{"compound": "a-InGaZnO4 model prepared by cooling at 3 K/ps", "system": "O atom (bonded to 1 In, 1 Ga and 2 Zn; 3.49 Å from the defect) at interstitial H (charge -1; as a hydroxyl; nearest metals Ga at 2.4 Å, In at 2.5 Å, In at 2.8 Å, In at 3.2 Å and Zn at 3.3 Å)", "method": "r2SCAN meta-GGA", "remark": "such values missed their lab check; a learned potential made the glass; it may ionize in a larger cell; metals trap two of the electrons, and in HSE06 such forms are almost never as stable as charge +1; includes a lasting rearrangement of the glass; the sign means little, as η is near 1", "nuclear quadrupole coupling constant C_Q of ¹⁷O [MHz]": -2.96, "electric field gradient asymmetry parameter": 0.96}